Relaxed structures from a DFT study of Cr on Si's site at the threading edge (a-type) dislocation in SiC (P63mc)

They can include metastable forms and reference structures, such as a clean host or a free molecule. Learned potentials proposed many of the starting structures, and made any amorphous part.

The defect in the dipole's cell (C240CrSi239, net moment 2 μB), relaxed in r2SCAN:
480
Lattice="13.9724 -16.1839 0.0157 16.7774 16.1839 -0.0009 0 0 10.0766" pbc="T T T"
Si 3.009 -3.271 0.005
Si 8.904 -3.333 0.008
Si 11.853 -3.2 0.007
Si 9.948 -0.524 0.007
Si 12.962 -0.446 0.007
Si 16.021 -0.384 0.012
Si 23.34 -0.289 0.013
Si 4.048 2.111 0.009
Si 7.648 2.099 0.022
Si 10.849 2.243 0.004
Si 22.553 2.534 0.013
Si 9.009 4.915 0.001
Si 4.808 -0.772 0.075
Si 7.114 -0.803 0.111
Si 19.164 -0.243 0.081
C 5.959 -3.473 1.849
C 19.747 2.579 1.846
C 14.842 -13.964 1.899
C 10.422 -11.254 1.888
C 13.494 -11.274 1.897
C 16.628 -11.309 1.907
C 8.995 -8.599 1.882
C 12.036 -8.607 1.892
C 15.117 -8.585 1.9
C 18.235 -8.56 1.906
C 21.333 -8.537 1.909
C 7.484 -6.011 1.875
C 10.504 -5.966 1.886
C 13.531 -5.904 1.895
C 16.622 -5.837 1.899
C 22.901 -5.756 1.905
C 19.762 -5.721 1.911
C 8.909 -3.368 1.883
C 3.024 -3.264 1.887
C 11.854 -3.226 1.896
C 14.889 -3.163 1.898
C 24.614 -3.074 1.906
C 18.028 -3.039 1.904
C 21.387 -2.948 1.892
C 7.301 -0.762 1.935
C 4.679 -0.68 1.926
C 1.837 -0.493 1.874
C 10.036 -0.546 1.886
C 12.974 -0.457 1.892
C 15.99 -0.391 1.898
C 26.53 -0.412 1.899
C 29.591 -0.444 1.897
C 23.43 -0.308 1.898
C 19.01 -0.105 1.924
C 4.104 2.101 1.896
C 7.503 2.059 1.904
C 10.774 2.214 1.894
C 13.879 2.299 1.885
C 25.476 2.304 1.882
C 28.508 2.25 1.892
C 16.848 2.407 1.867
C 22.534 2.479 1.866
C 5.819 4.819 1.893
C 8.977 4.888 1.901
C 12.103 4.975 1.892
C 15.158 5.04 1.883
C 24.18 5.019 1.878
C 18.163 5.105 1.875
C 21.181 5.141 1.872
C 22.723 7.647 1.875
C 10.47 7.673 1.892
C 13.563 7.7 1.887
C 16.613 7.717 1.882
C 19.651 7.693 1.877
C 21.201 10.215 1.873
C 18.178 10.331 1.882
C 12.056 10.389 1.888
C 15.139 10.377 1.885
C 16.819 13.032 1.886
C 13.765 13.063 1.887
Si 13.206 -14.859 2.526
Si 11.915 -12.162 2.524
Si 15.016 -12.182 2.523
Si 10.496 -9.495 2.523
Si 13.564 -9.494 2.525
Si 16.671 -9.49 2.525
Si 19.789 -9.505 2.525
Si 8.999 -6.865 2.522
Si 5.948 -6.823 2.52
Si 12.03 -6.84 2.523
Si 15.096 -6.782 2.524
Si 18.215 -6.707 2.526
Si 21.327 -6.676 2.531
Si 4.451 -4.251 2.514
Si 7.455 -4.297 2.514
Si 10.423 -4.216 2.521
Si 13.413 -4.119 2.523
Si 16.514 -4.024 2.524
Si 26.141 -4.005 2.533
Si 22.973 -3.936 2.542
Si 19.723 -3.841 2.538
Si 5.98 -1.772 2.51
Si 8.731 -1.624 2.52
Si 3.192 -1.503 2.533
Si 11.573 -1.44 2.52
Si 14.566 -1.374 2.514
Si 24.912 -1.295 2.541
Si 28.003 -1.345 2.531
Si 17.696 -1.23 2.507
Si 5.708 0.98 2.471
Si 9.283 1.174 2.505
Si 2.368 1.257 2.505
Si 12.439 1.319 2.513
Cr 21.05 1.25 2.524
Si 15.476 1.392 2.51
Si 26.912 1.359 2.527
Si 23.886 1.472 2.524
Si 18.408 1.559 2.482
Si 4.208 3.917 2.501
Si 7.419 3.897 2.5
Si 10.593 4.019 2.511
Si 13.683 4.091 2.514
Si 25.637 4.071 2.518
Si 16.702 4.166 2.508
Si 22.631 4.188 2.513
Si 19.7 4.263 2.512
Si 8.929 6.725 2.516
Si 12.036 6.778 2.517
Si 15.102 6.812 2.517
Si 18.133 6.838 2.516
Si 21.182 6.844 2.519
Si 24.227 6.752 2.518
Si 19.666 9.414 2.519
Si 10.483 9.494 2.517
Si 13.589 9.485 2.517
Si 16.642 9.471 2.518
Si 15.259 12.148 2.518
Si 18.269 12.079 2.52
Si 17.064 14.806 2.515
Si 21.885 -1.257 2.629
C 5.958 -1.862 4.327
C 21.129 1.7 4.309
C 13.259 -14.865 4.425
C 11.941 -12.17 4.42
C 15.036 -12.185 4.423
C 10.506 -9.504 4.414
C 13.574 -9.5 4.421
C 16.677 -9.492 4.428
C 19.792 -9.518 4.434
C 9.002 -6.876 4.405
C 12.029 -6.852 4.415
C 5.944 -6.833 4.4
C 15.092 -6.791 4.425
C 18.218 -6.712 4.434
C 21.328 -6.685 4.438
C 4.444 -4.28 4.386
C 7.456 -4.328 4.391
C 10.418 -4.242 4.404
C 13.391 -4.135 4.418
C 16.493 -4.041 4.43
C 26.164 -4.016 4.433
C 19.731 -3.823 4.443
C 8.755 -1.702 4.401
C 3.236 -1.526 4.407
C 11.527 -1.468 4.414
C 14.499 -1.403 4.412
C 28.065 -1.359 4.424
C 17.586 -1.306 4.398
C 24.988 -1.308 4.424
C 21.977 -1.25 4.395
C 5.654 1.059 4.415
C 9.257 1.175 4.422
C 2.408 1.26 4.416
C 12.381 1.308 4.419
C 26.976 1.346 4.419
C 15.405 1.38 4.415
C 23.986 1.419 4.408
C 18.3 1.573 4.401
C 4.213 3.926 4.411
C 7.41 3.869 4.415
C 10.577 4.007 4.415
C 13.66 4.076 4.415
C 25.662 4.057 4.413
C 16.674 4.159 4.408
C 22.662 4.204 4.394
C 19.663 4.275 4.391
C 8.923 6.711 4.419
C 12.031 6.767 4.417
C 15.095 6.803 4.411
C 18.123 6.835 4.401
C 21.178 6.834 4.397
C 24.233 6.751 4.404
C 19.664 9.402 4.397
C 10.487 9.481 4.421
C 13.596 9.476 4.414
C 16.648 9.464 4.406
C 15.285 12.137 4.41
C 18.288 12.068 4.4
C 17.118 14.79 4.411
C 22.978 -3.952 4.452
Si 14.875 -13.971 5.046
Si 10.438 -11.264 5.043
Si 13.508 -11.283 5.043
Si 16.634 -11.314 5.04
Si 8.997 -8.609 5.042
Si 12.039 -8.617 5.043
Si 15.117 -8.594 5.043
Si 18.236 -8.571 5.045
Si 21.332 -8.55 5.047
Si 7.479 -6.033 5.041
Si 10.497 -5.984 5.042
Si 13.519 -5.917 5.043
Si 16.61 -5.851 5.045
Si 19.763 -5.733 5.045
Si 5.954 -3.521 5.045
Si 8.897 -3.425 5.048
Si 3.049 -3.281 5.034
Si 11.822 -3.244 5.042
Si 14.852 -3.179 5.043
Si 24.65 -3.079 5.05
Si 4.792 -0.699 5.001
Si 12.893 -0.469 5.047
Si 15.858 -0.377 5.05
Si 26.606 -0.422 5.046
Si 23.518 -0.331 5.027
Si 7.492 2.016 5.038
Si 4.105 2.113 5.022
Si 10.745 2.208 5.039
Si 28.55 2.24 5.046
Si 13.832 2.289 5.043
Si 25.522 2.287 5.047
Si 22.611 2.454 5.018
Si 19.719 2.55 5.023
Si 5.818 4.806 5.03
Si 8.967 4.865 5.028
Si 12.09 4.963 5.035
Si 15.142 5.032 5.038
Si 24.195 5.013 5.038
Si 18.15 5.102 5.037
Si 21.179 5.11 5.028
Si 22.719 7.632 5.038
Si 10.471 7.66 5.034
Si 13.564 7.692 5.036
Si 16.614 7.711 5.036
Si 19.652 7.68 5.035
Si 21.199 10.199 5.038
Si 18.189 10.322 5.035
Si 12.071 10.38 5.036
Si 15.154 10.37 5.036
Si 16.853 13.022 5.035
Si 13.803 13.057 5.034
Si 22.91 -5.77 5.054
Si 17.999 -3.068 5.05
Si 21.427 -2.923 5.068
Si 7.271 -1.026 5.098
Si 9.96 -0.563 5.063
Si 1.915 -0.502 5.056
Si 29.659 -0.453 5.053
Si 18.635 -0.059 5.116
Si 16.788 2.413 5.057
C 14.864 -13.966 6.941
C 13.502 -11.271 6.933
C 16.627 -11.306 6.936
C 10.437 -11.249 6.929
C 9.004 -8.581 6.922
C 12.039 -8.598 6.93
C 15.116 -8.585 6.936
C 18.235 -8.573 6.944
C 21.333 -8.547 6.947
C 7.485 -5.999 6.915
C 10.495 -5.948 6.924
C 13.522 -5.897 6.933
C 16.615 -5.845 6.942
C 19.754 -5.738 6.945
C 5.954 -3.498 6.906
C 8.872 -3.351 6.913
C 3.042 -3.279 6.903
C 11.816 -3.219 6.926
C 14.862 -3.163 6.933
C 18.006 -3.066 6.945
C 24.602 -3.065 6.947
C 5.133 -0.783 6.875
C 6.772 -0.807 6.888
C 2.037 -0.507 6.938
C 9.805 -0.549 6.94
C 12.868 -0.465 6.933
C 29.68 -0.45 6.941
C 15.905 -0.406 6.93
C 26.603 -0.42 6.937
C 18.939 -0.304 6.893
C 23.557 -0.337 6.911
C 4.106 2.116 6.926
C 7.583 2.091 6.936
C 10.792 2.23 6.935
C 28.54 2.247 6.936
C 13.872 2.297 6.934
C 25.517 2.3 6.932
C 16.858 2.373 6.936
C 22.627 2.541 6.885
C 19.74 2.578 6.89
C 5.829 4.799 6.932
C 8.993 4.902 6.924
C 12.108 4.986 6.927
C 15.162 5.036 6.925
C 18.158 5.119 6.913
C 24.204 5.051 6.917
C 21.181 5.173 6.895
C 10.47 7.683 6.93
C 13.567 7.706 6.927
C 16.614 7.727 6.919
C 19.648 7.71 6.911
C 22.724 7.669 6.913
C 21.197 10.223 6.911
C 18.183 10.338 6.915
C 12.056 10.397 6.93
C 15.147 10.386 6.923
C 16.849 13.034 6.919
C 13.781 13.066 6.923
C 22.883 -5.738 6.953
C 21.315 -2.873 6.965
Si 4.58 -2.492 7.545
Si 22.333 0.846 7.536
Si 20.116 0.903 7.548
Si 21.196 3.479 7.544
Si 16.519 -13.109 7.569
Si 13.354 -13.049 7.567
Si 11.986 -10.37 7.564
Si 15.08 -10.389 7.564
Si 18.227 -10.429 7.566
Si 8.96 -10.317 7.564
Si 7.488 -7.715 7.561
Si 10.519 -7.705 7.563
Si 13.565 -7.69 7.563
Si 16.661 -7.669 7.565
Si 19.777 -7.609 7.566
Si 22.878 -7.588 7.571
Si 5.957 -5.183 7.562
Si 8.963 -5.097 7.566
Si 11.967 -5.005 7.562
Si 15.024 -4.964 7.563
Si 18.136 -4.885 7.565
Si 24.491 -4.864 7.568
Si 21.314 -4.775 7.57
Si 7.343 -2.547 7.569
Si 10.246 -2.331 7.564
Si 13.256 -2.256 7.562
Si 16.33 -2.198 7.564
Si 26.258 -2.191 7.567
Si 19.518 -2.07 7.56
Si 23.08 -2.077 7.568
Si 3.757 0.342 7.566
Si 8.088 0.338 7.586
Si 0.561 0.447 7.559
Si 11.23 0.453 7.569
Si 14.285 0.519 7.571
Si 25.159 0.536 7.566
Si 28.209 0.48 7.57
Si 17.275 0.617 7.586
Si 5.837 2.928 7.569
Si 9.122 3.093 7.558
Si 12.274 3.195 7.561
Si 27.069 3.171 7.567
Si 15.313 3.265 7.569
Si 24.123 3.32 7.56
Si 18.255 3.392 7.56
Si 7.387 5.775 7.553
Si 10.52 5.863 7.555
Si 13.613 5.921 7.558
Si 16.643 5.976 7.559
Si 19.66 5.995 7.557
Si 22.714 5.955 7.559
Si 21.19 8.511 7.557
Si 12.022 8.599 7.555
Si 15.099 8.615 7.556
Si 18.144 8.595 7.556
Si 19.729 11.16 7.555
Si 13.636 11.287 7.554
Si 16.705 11.265 7.554
Si 18.424 13.903 7.554
Si 15.382 13.961 7.553
C 8.948 -10.311 9.445
C 7.491 -7.697 9.441
C 5.962 -5.15 9.433
C 8.98 -5.078 9.448
C 4.523 -2.476 9.428
C 7.401 -2.503 9.434
C 3.568 0.37 9.434
C 8.287 0.377 9.442
C 20.409 0.892 9.431
C 22.038 0.856 9.427
C 15.36 3.278 9.448
C 24.087 3.322 9.431
C 18.296 3.393 9.423
C 21.2 3.529 9.404
C 16.655 5.981 9.443
C 19.663 6.013 9.434
C 22.718 5.975 9.434
C 21.194 8.525 9.438
C 15.096 8.622 9.449
C 18.139 8.603 9.443
C 19.715 11.167 9.444
C 16.688 11.275 9.448
C 18.374 13.915 9.445
C 15.333 13.969 9.448
C 14.434 -15.724 9.459
C 16.49 -13.099 9.472
C 13.316 -13.038 9.462
C 11.973 -10.361 9.456
C 15.07 -10.38 9.466
C 18.227 -10.429 9.473
C 10.521 -7.696 9.451
C 13.567 -7.678 9.46
C 16.665 -7.66 9.467
C 19.776 -7.598 9.474
C 22.878 -7.582 9.474
C 11.984 -4.988 9.457
C 15.042 -4.949 9.461
C 18.15 -4.869 9.469
C 24.477 -4.857 9.469
C 21.314 -4.774 9.474
C 10.299 -2.305 9.453
C 13.31 -2.238 9.458
C 16.385 -2.179 9.464
C 26.209 -2.186 9.467
C 23.026 -2.084 9.472
C 19.576 -2.05 9.485
C 11.344 0.476 9.45
C 14.389 0.533 9.457
C 25.028 0.547 9.462
C 28.125 0.489 9.461
C 17.445 0.611 9.453
C 5.842 2.889 9.466
C 9.157 3.111 9.465
C 12.318 3.211 9.457
C 27.03 3.183 9.453
C 7.389 5.779 9.461
C 10.531 5.874 9.459
C 13.627 5.931 9.451
C 12.019 8.607 9.454
C 13.617 11.295 9.451
Si 14.812 -13.961 10.086
Si 13.48 -11.264 10.084
Si 16.61 -11.301 10.086
Si 10.414 -11.24 10.082
Si 8.994 -8.575 10.08
Si 12.033 -8.591 10.081
Si 15.111 -8.578 10.083
Si 18.233 -8.569 10.084
Si 21.333 -8.539 10.087
Si 7.485 -5.978 10.08
Si 10.503 -5.941 10.081
Si 13.532 -5.886 10.081
Si 16.625 -5.833 10.081
Si 19.754 -5.738 10.086
Si 22.885 -5.736 10.082
Si 5.955 -3.435 10.063
Si 14.899 -3.145 10.081
Si 24.576 -3.05 10.085
Si 18.041 -3.043 10.082
Si 21.322 -2.909 10.069
Si 1.905 -0.496 10.068
Si 26.499 -0.404 10.087
Si 29.594 -0.44 10.087
Si 13.933 2.311 10.078
Si 25.453 2.315 10.08
Si 28.485 2.256 10.084
Si 16.933 2.388 10.071
Si 19.823 2.576 10.077
Si 5.829 4.798 10.07
Si 12.13 4.998 10.076
Si 15.186 5.049 10.075
Si 24.181 5.048 10.08
Si 18.186 5.12 10.077
Si 21.186 5.189 10.081
Si 10.477 7.69 10.073
Si 13.572 7.715 10.074
Si 16.62 7.73 10.076
Si 19.653 7.723 10.077
Si 22.727 7.679 10.077
Si 21.202 10.243 10.077
Si 18.173 10.343 10.076
Si 12.048 10.407 10.071
Si 15.136 10.393 10.074
Si 16.812 13.045 10.076
Si 13.747 13.078 10.073

The defect in the dipole's cell (C240CrSi239, net moment 2 μB), relaxed in r2SCAN:
480
Lattice="13.9724 -16.1839 0.0157 16.7774 16.1839 -0.0009 0 0 10.0766" pbc="T T T"
Si 19.751 -5.742 0.013
Si 22.877 -5.728 0.013
Si 3.005 -3.273 0.005
Si 8.901 -3.33 0.008
Si 11.85 -3.199 0.007
Si 24.562 -3.042 0.016
Si 21.305 -2.9 0.036
Si 9.945 -0.523 0.006
Si 12.96 -0.447 0.006
Si 16.02 -0.392 0.013
Si 26.494 -0.401 0.019
Si 4.051 2.109 0.01
Si 7.651 2.1 0.022
Si 9.012 4.916 0.001
Si 4.803 -0.775 0.076
Si 7.109 -0.802 0.11
Si 19.172 -0.27 0.085
Si 23.326 -0.289 0.072
C 5.955 -3.476 1.848
C 22.633 2.528 1.839
C 19.728 2.581 1.832
C 14.848 -13.966 1.899
C 13.5 -11.274 1.896
C 16.631 -11.313 1.907
C 10.436 -11.244 1.887
C 9.003 -8.589 1.881
C 12.041 -8.603 1.891
C 15.118 -8.59 1.899
C 18.232 -8.568 1.906
C 21.332 -8.537 1.909
C 7.483 -6.01 1.875
C 10.503 -5.96 1.886
C 13.529 -5.905 1.895
C 16.614 -5.848 1.899
C 19.747 -5.738 1.912
C 22.886 -5.734 1.91
C 8.904 -3.363 1.884
C 3.019 -3.268 1.886
C 11.849 -3.223 1.896
C 14.88 -3.168 1.898
C 18.005 -3.064 1.904
C 24.594 -3.061 1.908
C 21.319 -2.934 1.92
C 7.29 -0.758 1.937
C 4.673 -0.686 1.925
C 1.834 -0.495 1.874
C 10.031 -0.543 1.885
C 12.97 -0.457 1.891
C 15.985 -0.4 1.899
C 26.529 -0.409 1.905
C 29.589 -0.444 1.898
C 23.437 -0.258 1.939
C 19.036 -0.19 1.941
C 4.111 2.095 1.896
C 7.512 2.06 1.904
C 10.782 2.216 1.894
C 13.888 2.296 1.885
C 25.509 2.324 1.88
C 28.521 2.253 1.891
C 16.872 2.381 1.867
C 5.823 4.816 1.893
C 8.981 4.889 1.901
C 12.106 4.977 1.892
C 15.164 5.031 1.882
C 24.208 5.042 1.872
C 18.157 5.107 1.87
C 21.184 5.136 1.874
C 22.725 7.648 1.875
C 10.467 7.681 1.893
C 13.563 7.7 1.887
C 16.611 7.716 1.88
C 19.65 7.69 1.876
C 21.198 10.213 1.872
C 18.174 10.328 1.881
C 12.049 10.395 1.888
C 15.134 10.377 1.884
C 16.813 13.03 1.886
C 13.756 13.064 1.888
Si 13.213 -14.861 2.526
Si 11.925 -12.16 2.523
Si 15.021 -12.185 2.523
Si 10.504 -9.488 2.523
Si 13.567 -9.494 2.525
Si 16.672 -9.495 2.525
Si 19.79 -9.507 2.525
Si 9.001 -6.857 2.522
Si 5.946 -6.82 2.52
Si 12.029 -6.837 2.523
Si 15.092 -6.788 2.524
Si 18.21 -6.717 2.526
Si 21.322 -6.67 2.528
Si 4.446 -4.253 2.514
Si 7.452 -4.295 2.514
Si 10.418 -4.211 2.521
Si 13.406 -4.12 2.523
Si 16.502 -4.039 2.524
Si 26.119 -3.994 2.532
Si 22.917 -3.869 2.533
Si 19.716 -3.85 2.528
Si 5.972 -1.776 2.51
Si 8.723 -1.617 2.521
Si 3.187 -1.507 2.532
Si 11.568 -1.438 2.52
Si 14.559 -1.379 2.515
Si 17.676 -1.27 2.505
Si 24.866 -1.278 2.535
Si 27.995 -1.343 2.53
Si 5.721 0.969 2.469
Si 9.29 1.181 2.505
Si 2.373 1.253 2.504
Si 12.444 1.319 2.513
Si 15.482 1.382 2.508
Si 26.93 1.359 2.523
Si 18.423 1.5 2.483
Si 23.952 1.458 2.516
Si 4.213 3.913 2.5
Si 7.424 3.897 2.5
Si 10.596 4.021 2.51
Si 13.685 4.088 2.513
Si 16.706 4.15 2.507
Si 25.661 4.081 2.519
Si 22.674 4.246 2.519
Si 19.68 4.287 2.514
Si 8.929 6.729 2.515
Si 12.033 6.783 2.516
Si 15.101 6.808 2.516
Si 18.128 6.84 2.515
Si 21.182 6.848 2.518
Si 24.239 6.771 2.518
Si 19.663 9.413 2.518
Si 10.468 9.511 2.515
Si 13.581 9.489 2.516
Si 16.636 9.471 2.518
Si 15.249 12.149 2.517
Si 18.263 12.077 2.52
Si 17.06 14.804 2.515
Si 21.162 1.807 2.575
Cr 21.438 -0.901 2.695
C 5.954 -1.866 4.327
C 21.164 1.669 4.328
C 13.264 -14.866 4.425
C 11.946 -12.169 4.419
C 15.039 -12.188 4.423
C 10.509 -9.499 4.414
C 13.574 -9.501 4.42
C 16.677 -9.497 4.428
C 19.792 -9.52 4.434
C 9.001 -6.871 4.404
C 5.942 -6.833 4.4
C 12.026 -6.85 4.415
C 15.087 -6.796 4.425
C 18.211 -6.72 4.434
C 21.323 -6.682 4.437
C 4.44 -4.282 4.386
C 7.452 -4.327 4.39
C 10.413 -4.238 4.404
C 13.385 -4.136 4.419
C 16.483 -4.052 4.43
C 26.154 -4.011 4.435
C 22.968 -3.929 4.448
C 19.713 -3.84 4.443
C 8.748 -1.695 4.401
C 3.231 -1.53 4.406
C 11.522 -1.467 4.414
C 14.493 -1.407 4.413
C 28.058 -1.359 4.425
C 17.569 -1.323 4.399
C 24.976 -1.308 4.425
C 21.939 -1.233 4.412
C 5.663 1.052 4.415
C 9.263 1.179 4.422
C 2.412 1.257 4.416
C 12.387 1.308 4.419
C 26.983 1.348 4.419
C 15.415 1.373 4.413
C 24 1.435 4.408
C 18.324 1.546 4.395
C 4.217 3.922 4.41
C 7.414 3.87 4.415
C 10.581 4.009 4.415
C 13.663 4.074 4.414
C 16.682 4.146 4.406
C 25.672 4.066 4.414
C 22.678 4.214 4.397
C 19.672 4.251 4.394
C 8.923 6.713 4.418
C 12.03 6.77 4.416
C 15.096 6.798 4.41
C 18.125 6.826 4.4
C 21.178 6.832 4.396
C 24.239 6.76 4.403
C 19.661 9.399 4.397
C 10.479 9.491 4.421
C 13.591 9.477 4.414
C 16.644 9.461 4.405
C 15.279 12.136 4.41
C 18.283 12.065 4.399
C 17.114 14.788 4.411
Si 14.879 -13.973 5.047
Si 10.447 -11.259 5.043
Si 13.513 -11.284 5.043
Si 16.637 -11.317 5.04
Si 9.002 -8.602 5.042
Si 12.042 -8.615 5.043
Si 15.117 -8.598 5.043
Si 18.234 -8.576 5.045
Si 21.331 -8.547 5.047
Si 7.478 -6.031 5.04
Si 10.496 -5.979 5.042
Si 13.517 -5.918 5.043
Si 16.605 -5.859 5.046
Si 22.902 -5.757 5.05
Si 19.754 -5.74 5.046
Si 5.95 -3.522 5.045
Si 8.892 -3.419 5.047
Si 3.044 -3.284 5.033
Si 11.818 -3.243 5.042
Si 14.847 -3.185 5.044
Si 4.786 -0.704 5.001
Si 12.891 -0.47 5.048
Si 26.599 -0.421 5.046
Si 23.528 -0.314 5.024
Si 7.5 2.018 5.038
Si 4.109 2.109 5.022
Si 10.751 2.21 5.038
Si 28.556 2.24 5.047
Si 13.839 2.286 5.042
Si 25.536 2.296 5.048
Si 19.744 2.513 5.03
Si 22.628 2.46 5.026
Si 5.821 4.806 5.03
Si 8.969 4.868 5.027
Si 12.092 4.966 5.034
Si 15.146 5.026 5.037
Si 24.21 5.024 5.041
Si 18.155 5.091 5.037
Si 21.183 5.107 5.028
Si 22.72 7.634 5.037
Si 10.468 7.667 5.033
Si 13.563 7.692 5.035
Si 16.613 7.707 5.036
Si 19.65 7.678 5.035
Si 21.195 10.198 5.038
Si 18.185 10.32 5.034
Si 12.064 10.385 5.036
Si 15.149 10.37 5.036
Si 16.847 13.021 5.035
Si 13.795 13.057 5.034
Si 17.988 -3.085 5.052
Si 24.641 -3.072 5.053
Si 21.403 -2.952 5.054
Si 7.261 -1.016 5.095
Si 9.956 -0.561 5.063
Si 1.911 -0.505 5.056
Si 29.654 -0.454 5.053
Si 15.856 -0.388 5.051
Si 18.638 -0.091 5.114
Si 16.803 2.398 5.051
C 14.868 -13.967 6.941
C 13.506 -11.271 6.933
C 16.629 -11.308 6.935
C 10.443 -11.245 6.929
C 9.007 -8.577 6.921
C 12.041 -8.596 6.929
C 15.116 -8.588 6.936
C 18.234 -8.577 6.944
C 21.333 -8.546 6.946
C 7.484 -5.998 6.915
C 10.494 -5.945 6.924
C 13.52 -5.898 6.933
C 16.611 -5.851 6.942
C 19.749 -5.743 6.947
C 5.951 -3.499 6.906
C 3.038 -3.281 6.903
C 8.868 -3.349 6.913
C 11.813 -3.218 6.926
C 14.858 -3.166 6.933
C 17.998 -3.074 6.946
C 5.129 -0.784 6.875
C 6.769 -0.808 6.888
C 2.034 -0.509 6.938
C 9.804 -0.548 6.94
C 12.867 -0.466 6.933
C 29.678 -0.451 6.941
C 15.905 -0.41 6.932
C 26.601 -0.417 6.938
C 18.941 -0.315 6.893
C 23.557 -0.331 6.912
C 4.109 2.114 6.925
C 7.586 2.091 6.935
C 10.797 2.23 6.934
C 28.546 2.248 6.935
C 13.877 2.294 6.933
C 25.526 2.305 6.932
C 16.867 2.363 6.931
C 22.635 2.544 6.889
C 19.749 2.568 6.891
C 5.832 4.797 6.932
C 8.996 4.902 6.923
C 12.111 4.986 6.926
C 15.167 5.032 6.924
C 18.162 5.114 6.912
C 24.211 5.058 6.916
C 21.184 5.171 6.895
C 10.469 7.686 6.929
C 13.567 7.706 6.926
C 16.615 7.724 6.918
C 19.648 7.708 6.91
C 22.724 7.67 6.912
C 21.195 10.222 6.911
C 18.18 10.336 6.914
C 12.051 10.4 6.931
C 15.144 10.385 6.923
C 16.844 13.032 6.919
C 13.776 13.067 6.924
C 22.878 -5.732 6.951
C 24.594 -3.06 6.952
C 21.303 -2.867 6.958
Si 4.576 -2.493 7.545
Si 22.339 0.846 7.547
Si 21.201 3.477 7.542
Si 16.522 -13.111 7.569
Si 13.359 -13.049 7.567
Si 11.993 -10.368 7.564
Si 15.084 -10.391 7.564
Si 18.229 -10.432 7.566
Si 8.969 -10.312 7.562
Si 7.49 -7.713 7.561
Si 10.523 -7.702 7.563
Si 13.568 -7.69 7.563
Si 16.661 -7.673 7.566
Si 19.776 -7.612 7.568
Si 22.875 -7.583 7.572
Si 5.955 -5.182 7.562
Si 8.961 -5.095 7.566
Si 11.966 -5.004 7.562
Si 15.022 -4.967 7.564
Si 18.131 -4.892 7.567
Si 24.485 -4.859 7.571
Si 21.308 -4.774 7.575
Si 7.339 -2.545 7.568
Si 10.243 -2.329 7.563
Si 13.253 -2.257 7.562
Si 16.327 -2.204 7.565
Si 26.252 -2.188 7.571
Si 19.513 -2.083 7.563
Si 23.071 -2.072 7.579
Si 3.754 0.34 7.566
Si 8.085 0.338 7.585
Si 0.559 0.445 7.559
Si 11.23 0.454 7.569
Si 14.286 0.516 7.571
Si 25.161 0.54 7.574
Si 28.208 0.48 7.571
Si 17.281 0.606 7.588
Si 20.121 0.889 7.551
Si 5.84 2.928 7.569
Si 9.126 3.094 7.557
Si 12.278 3.195 7.561
Si 27.078 3.175 7.567
Si 15.319 3.26 7.566
Si 24.136 3.326 7.554
Si 18.26 3.385 7.553
Si 7.389 5.776 7.553
Si 10.521 5.866 7.554
Si 13.615 5.92 7.557
Si 16.645 5.974 7.556
Si 19.663 5.993 7.555
Si 22.718 5.956 7.557
Si 21.189 8.511 7.557
Si 12.02 8.602 7.556
Si 15.098 8.615 7.555
Si 18.142 8.593 7.555
Si 19.726 11.159 7.555
Si 13.631 11.289 7.555
Si 16.701 11.264 7.554
Si 18.42 13.902 7.554
Si 15.377 13.961 7.554
C 8.958 -10.304 9.443
C 7.493 -7.696 9.44
C 5.96 -5.151 9.433
C 8.979 -5.076 9.448
C 4.52 -2.479 9.427
C 7.397 -2.503 9.434
C 3.565 0.368 9.434
C 8.284 0.377 9.442
C 20.407 0.885 9.435
C 22.04 0.86 9.436
C 15.367 3.272 9.447
C 24.105 3.333 9.423
C 18.297 3.389 9.418
C 21.203 3.528 9.407
C 16.657 5.979 9.441
C 19.665 6.011 9.433
C 22.722 5.976 9.434
C 21.194 8.523 9.438
C 15.096 8.621 9.448
C 18.139 8.601 9.442
C 19.712 11.165 9.444
C 16.685 11.274 9.448
C 18.37 13.913 9.445
C 15.329 13.969 9.449
C 14.433 -15.725 9.459
C 16.494 -13.101 9.472
C 13.323 -13.037 9.461
C 11.981 -10.357 9.456
C 15.074 -10.382 9.465
C 18.23 -10.432 9.473
C 10.525 -7.692 9.45
C 13.57 -7.678 9.46
C 16.666 -7.665 9.467
C 19.774 -7.602 9.474
C 22.876 -7.578 9.475
C 11.983 -4.986 9.457
C 15.04 -4.951 9.462
C 18.144 -4.876 9.468
C 24.47 -4.852 9.472
C 21.306 -4.772 9.478
C 10.296 -2.304 9.452
C 13.306 -2.238 9.458
C 16.379 -2.184 9.464
C 26.202 -2.182 9.47
C 19.564 -2.059 9.481
C 23.01 -2.076 9.487
C 11.343 0.476 9.45
C 14.39 0.53 9.458
C 28.125 0.492 9.462
C 17.45 0.603 9.46
C 25.028 0.556 9.468
C 5.846 2.886 9.466
C 9.161 3.11 9.465
C 12.323 3.21 9.457
C 27.041 3.19 9.451
C 7.391 5.778 9.46
C 10.534 5.876 9.459
C 13.631 5.93 9.451
C 12.019 8.609 9.454
C 13.613 11.297 9.451
Si 19.819 2.566 10.049
Si 14.816 -13.962 10.085
Si 13.486 -11.264 10.083
Si 16.614 -11.304 10.086
Si 10.424 -11.235 10.08
Si 9 -8.569 10.079
Si 12.037 -8.588 10.081
Si 15.113 -8.58 10.083
Si 18.234 -8.573 10.085
Si 21.334 -8.538 10.088
Si 7.484 -5.976 10.079
Si 10.503 -5.937 10.081
Si 13.531 -5.886 10.081
Si 16.622 -5.839 10.082
Si 5.951 -3.435 10.063
Si 14.894 -3.149 10.082
Si 18.032 -3.053 10.083
Si 1.902 -0.497 10.068
Si 29.592 -0.44 10.089
Si 10.852 2.243 10.079
Si 13.936 2.309 10.077
Si 25.47 2.319 10.079
Si 28.493 2.257 10.083
Si 16.936 2.377 10.068
Si 22.578 2.541 10.054
Si 5.832 4.797 10.07
Si 12.131 4.999 10.076
Si 15.188 5.045 10.073
Si 18.186 5.118 10.069
Si 24.194 5.057 10.072
Si 21.189 5.191 10.078
Si 10.475 7.695 10.074
Si 13.57 7.717 10.073
Si 16.618 7.73 10.074
Si 19.652 7.723 10.076
Si 22.729 7.682 10.076
Si 21.2 10.243 10.076
Si 18.17 10.342 10.076
Si 12.041 10.412 10.073
Si 15.132 10.394 10.074
Si 16.807 13.045 10.076
Si 13.739 13.081 10.075
